Calculated properties

Calculations on an iron interstitial in α-quartz O2Si [P3221] (charge +1, spin 3/2, about C2 symmetry, nucleus: O with 2 Si at 1.61 to 1.63 Å, 2.95 Å from the atom with the most spin, mean of 2 alike) with DD-PBE0 on HSE06 geometries yield an isotropic hyperfine interaction with the oxygen-17 nucleus of 1.02 MHz, a ¹⁷O anisotropic hfi parameter (A∥ − a)/2 of -0.42 MHz, a ¹⁷O nuclear quadrupole coupling e²Qq/h of -5.51 MHz and a Voronoi atomic spin population ρ of -0.001 electrons. Calculations on interstitial N in monoclinic HfO2 [P21/c] (charge 0, spin 1/2, about C1 symmetry, nucleus: O with 4 Hf at 2.16 to 2.25 Å, 2.76 Å from the atom with the most spin) with DD-PBE0 on HSE06 geometries yield an isotropic hyperfine interaction with the oxygen-17 nucleus of -13.9 MHz, a ¹⁷O anisotropic hfi parameter (A∥ − a)/2 of -4.72 MHz, a ¹⁷O nuclear quadrupole coupling e²Qq/h of -0.78 MHz and a Voronoi atomic spin population ρ of 0.029 electrons.